{"compound": "HfInN2", "space_group": "P4/mmm, #123", "method": "BLYP", "remark": "doubtful: it includes the strain energy of another functional's geometry", "energy of mixing ΔE_mix (reference states: HfN and InN, both in space group Fm-3m) [meV per atom]": 154.6}